DFT results

Task: estimate the rev-vdW-DF2 result for C<sub>2</sub>H<sub>4</sub>* dissociation to CH<sub>2</sub>CH* + H* at the (110) surface of molybdenum (remark: this method missed its lab check).
Answer: forward barrier E<sub>a</sub>,fwd, referenced to the adsorbed reactant 0.44 eV and apparent activation energy relative to the gas-phase reactant -1.36 eV

Task: estimate the rev-vdW-DF2 result for the dissociation step *Ru(CH<sub>2</sub>CHCHCH<sub>2</sub>)(CO) → *Ru(CH<sub>2</sub>CHCHCH<sub>2</sub>) + *CO on the (0001) facet of Ru (remark: this method missed its lab check).
Answer: forward barrier E<sub>a</sub>,fwd, referenced to the adsorbed reactant 0.77 eV

Task: estimate the RPBE//rev-vdW-DF2 result for the reaction CH2C(O)O* → CHC(O)O* + H* on Rh(211).
Answer: forward barrier E<sub>a</sub>,fwd, referenced to the adsorbed reactant 0.91 eV

Q: What does optB88-vdW//rev-vdW-DF2 give for the dissociation of adsorbed SiBr<sub>2</sub>CH<sub>3</sub> into adsorbed CH<sub>3</sub> and SiBr<sub>2</sub> on the Si-terminated (112) surface of tetragonal WSi<sub>2</sub> (remark: the same calculation in rev-vdW-DF2 missed its lab check; only an estimate, as no saddle converged)?
A: The forward barrier E<sub>a</sub>,fwd, referenced to the adsorbed reactant is 1.13 eV.

Q: What does r2SCAN+rVV10//rev-vdW-DF2 give for CH<sub>3</sub>CH<sub>2</sub>C* dissociation to CH<sub>3</sub>CHC* + H* at the (211) surface of iridium (remark: the same calculation in rev-vdW-DF2 missed its lab check)?
A: The forward barrier E<sub>a</sub>,fwd, referenced to the adsorbed reactant is 0.38 eV.

Task: estimate the r2SCAN+rVV10//rev-vdW-DF2 result for fluorine transfer from adsorbed SiH<sub>3</sub>F to the Si-terminated (10-11) surface of hexagonal MoSi<sub>2</sub> to form adsorbed SiH<sub>3</sub> (remark: the same calculation in rev-vdW-DF2 missed its lab check).
Answer: forward barrier E<sub>a</sub>,fwd, referenced to the adsorbed reactant 0.76 eV and apparent activation energy relative to the gas-phase reactant 0.50 eV

Task: estimate the rev-vdW-DF2 result for cleavage of chlorine from surface-bound SiCl<sub>3</sub>F, with SiCl<sub>2</sub>F and Cl both staying adsorbed, on TaSi<sub>2</sub>(10-12) terminated by silicon (remark: this method missed its lab check).
Answer: forward barrier E<sub>a</sub>,fwd, referenced to the adsorbed reactant 0.57 eV and apparent activation energy relative to the gas-phase reactant 0.17 eV

Task: estimate the RPBE//rev-vdW-DF2 result for the reaction CoCp2* → Co(cyclo[CCHCHCHCH])(Cp)* + H* on Al/Co-terminated CoAl(110) (remark: the program warned about an electronic state; the reactant is unbound in this method, so this means little).
Answer: forward barrier E<sub>a</sub>,fwd, referenced to the adsorbed reactant 0.10 eV

Q: What does r2SCAN+rVV10//rev-vdW-DF2 give for CHCC* → CCC* + H* on Ni/Si-terminated NiSi(111) (remark: the same calculation in rev-vdW-DF2 missed its lab check)?
A: The forward barrier E<sub>a</sub>,fwd, referenced to the adsorbed reactant is 1.81 eV.

Task: estimate the RPBE//rev-vdW-DF2 result for the reaction AlHCl2* → AlCl2* + H* on Al-terminated Al3Ti(110).
Answer: forward barrier E<sub>a</sub>,fwd, referenced to the adsorbed reactant 0.39 eV and apparent activation energy relative to the gas-phase reactant -0.88 eV